First-principles data

1. La₂Au₄GaSi₃ (P4̄m2), neutral Au vacancy (site 3 of 3), pure-element reservoirs, 30-atom supercell: r²SCAN+rVV10+SOC (remark: doubtful: it includes the strain energy of another functional's geometry) formation energy 2.16 eV
2. Sc₅Ir₄In (P4/mmm): PET-OMat-S (machine-learned potential) (remark: without LO-TO splitting) highest zone-center phonon 340 cm-1